Simulation summary

Formula & Symmetry & Case & Method & Calculated E_gap [eV] \\
\hline
Cu4Zn2Ge2S4Te3Se & P1 & - & DFT-r2SCAN & 0.33 \\
ordered Sn₀.₂Ge₀.₈Te (010) & No. 8 & 4.2 Å thick & DFT-PBEsol & 0.34 \\
Rh2B & Pnnm & - & rev-vdW-DF2 & 0.00 \\
La1 Ru1 & No. 194 & - & PBEsol+DMFT & 0.00 \\